Within TASK, Si on C's site near the interface of nitrided SiO2 on the polar faces of 4H-SiC (0.7 Å into the 4H-SiC from interface 1, the Si face, (0001), of 4H-SiC against nitrided SiO2, at a site bonded to 4 Si) (remark: one site in one model; one charge is only metastable; includes a wider rearrangement of the stack; its rebonding leaves an atom further out short of a bond; not converged with the cell's size; the same calculation in HSE06 missed its lab check) is found to have a thermodynamic charge-state transition energy (+4/+2) measured from the valence band top of 4H-SiC of -0.87 eV.